[r2SCAN meta-GGA] vanadium(IV) carbide in Fm-3m, in tension along [111], other stresses relaxed (remark: run without spin, though a magnetic state lies lower at the highest stress): separation of the vanadium–carbon neighbours most extended by the load at 0% applied tensile strain = 2.072 Å, separation of the vanadium–carbon neighbours most extended by the load at 1% applied tensile strain = 2.076 Å, separation of the vanadium–carbon neighbours most extended by the load at 2.5% applied tensile strain = 2.082 Å, separation of the vanadium–carbon neighbours most extended by the load at 5% applied tensile strain = 2.093 Å, separation of the vanadium–carbon neighbours most extended by the load at 7.5% applied tensile strain = 2.105 Å